## bixbyite In2O3 in Ia-3, hydrogen–carbon complex (H_{i}–C_{O}), total spin moment of 1 μB in the +2 charge state and 0 μB in the +1 charge state
r2SCAN + one-dimensional multiphonon theory with HSE06 coupling results
remark: it has rearranged away from the named sites; one charge is never the lowest (negative U); the host also self-traps holes; the repulsion is overstated; such values missed their lab check badly, and real capture can be far faster
direct multiphonon capture cross-section at 300 K (hole capture at charge +1): 5.4e-23 cm²

## interfacial N dangling bond backed by three Al, with F added, in Al2O3/Al0.25Ga0.75N(0001), in the Al0.25Ga0.75N, 1.3 Å away from interface 2 with Al2O3, nitrogen face (000-1)
HSE results
remark: one site in one model; the passivant doesn't stay bonded at the defect; the defect moves or rebonds away from this site
net spin moment (charge state -2): 0.00 μB
length of the F atom's shortest bond, to Al (charge state -2): 1.945 Å
intrinsic atomic orbital (IAO) charge of the F atom (charge state -2): -0.51 e

## a free-standing (111) film of 5 cation layers cut from polar orthorhombic (Pca21) ZrO2, polar axis c, with 4 × (O added as a peroxide) on each face per 46 Å² cell
r2SCAN+rVV10 results
remark: not checked against measurements
mean bond length of peroxide O bound to 1 cation (at the polarization's positive face): 2.03 Å
mean Bader charge of peroxide O bound to 1 cation (at the polarization's positive face): -0.53 e

## a-InZnO (In:Zn = 5:1), In atom (bonded to 5 O; to 6 O without the defect; 2.18 Å from the defect) at an O vacancy (charge +2; the missing O was bonded to 1 In and 2 Zn; nearest metals In at 2.2 Å, Zn at 2.3 Å, Zn at 2.5 Å, In at 3.2 Å and In at 3.7 Å)
r²SCAN results
remark: such values missed their lab check, which had only other elements; a learned potential made the glass
quadrupole coupling C_Q of ¹¹⁵In: 298 MHz
field-gradient asymmetry η: 0.69

## atomic C on the Ni/Si-terminated NiSi(010) surface, axes b < a < c, 1.7 C atoms/nm², most stable site
rev-vdW-DF2 results
largest displacement of a host atom: 0.23 Å
strain energy of the host lattice: 0.17 eV

## Si(100)-(2×1):Br with one Br on each dimer atom, etch step (*Si)2(*SiBr)SiBr + Br(g) → (*Si)2SiBr2 + *SiBr• (Br• breaking the Si-Si dimer bond), in-plane supercell area: 1.18 nm2
RPBE//r2SCAN+rVV10 results
remark: not checked against measurements; the product isn't quite the equation's; without the halogen atom's spin-orbit coupling
reaction energy (from the separated reactants to the product, at the best site found): 0.64 eV

## amorphous Ga2O3, O atom (bonded to 3 Ga; 3.75 Å from the defect) at interstitial H (charge -1; as H on metal; nearest metals Ga at 1.6 Å, Ga at 2.3 Å, Ga at 3.0 Å, Ga at 3.1 Å and Ga at 3.2 Å)
r²SCAN results
remark: not checked against measurements; a learned potential made the glass; usually not the lowest form at this charge; without the cell's charged background, about 0.2 eV higher per unit of positive charge; with the core hole its sign may differ
initial-state O 1s binding-energy shift (relative to its element's mean in the defect-free film): -0.51 eV
initial-state O 1s binding-energy shift (relative to the same atom without the defect): 0.06 eV

## amorphous Ga-Zn oxide (Ga:Zn = 2:1), O atom (bonded to 3 Ga; to 2 Ga and 1 Zn without the defect; 3.85 Å from the defect) at an O vacancy holding one H (charge -1; as H on metal; the missing O was bonded to 2 Ga and 1 Zn; nearest metals Ga at 1.4 Å, Zn at 1.8 Å, Ga at 2.2 Å, Ga at 3.1 Å and Ga at 3.2 Å)
r²SCAN results
remark: not checked against measurements; a learned potential made the glass; metals trap two of the electrons; without the cell's charged background, about 0.2 eV higher per unit of positive charge; with the core hole its sign may differ
initial-state O 1s binding-energy shift (relative to its element's mean in the defect-free film): 0.51 eV
initial-state O 1s binding-energy shift (relative to the same atom without the defect): -0.37 eV